Calculated properties

magnesium silver tin selenide MgAg2SnSe4 (#121), (110) in-plane biaxial strain of -1.5% by DFT-HSE06 → theoretical min. direct gap 1.045 eV, energy relative to the unstrained structure 2.906 meV per atom, average of the two in-plane principal stresses (tension taken as positive) -1.107 GPa